Computed values

## cubic perovskite BaSiO3 (Pm-3m)
DFT-LDA results
electron effective mass m*: 0.27 m0